Simulation summary

GaAs (F-43m), Be interstitial at the Ga-core 30° Shockley partial dislocation, Burgers vector 1/6⟨112⟩, line along ⟨110⟩, glide plane (111), core structure: glide set, with its core atoms paired along the line, one defect per 16.0 Å of line by HSE06 on r²SCAN geometries (remark: not checked against measurements) => ground-state charge of the core-segregated defect with EF at the middle of the band gap 2 e, most stable charge state in the bulk with the Fermi level at mid-gap 2 e, Fermi level above the bulk VBM at which the defect in the bulk changes between charge states +2 and 0 0.76 eV
SiC (F-43m), S_C substitutional defect in the C core of a pure-edge Lomer dislocation, Burgers vector 1/2⟨110⟩, line along ⟨110⟩, glide plane (001), core structure: 5/7 ring, one defect per 12.3 Å of line by HSE06 on r²SCAN geometries (remark: not checked against measurements; the crystal between the cell's cores is strongly sheared) => ground-state charge of the core-segregated defect with EF at the middle of the band gap 2 e, most stable charge state in the bulk with the Fermi level at mid-gap 2 e, charge transition level ε(+2/+1) at the dislocation core, relative to the bulk VBM 1.98 eV, charge transition level ε(+1/0) at the dislocation core, relative to the bulk VBM 2.06 eV